DFT results

formula  space group  theory  conduction-band effective mass [m_0]
C3H5N5  #14  r2SCAN+rVV10  9.80